Calculated properties

formula	system	method	remark	max. bond angle C-Sn-O [deg]
gaseous SnMe3(OMe)⁻	doublet, anion of: methoxotrimethyltin	ωB97X-D3(BJ)	the ion is at best metastable	168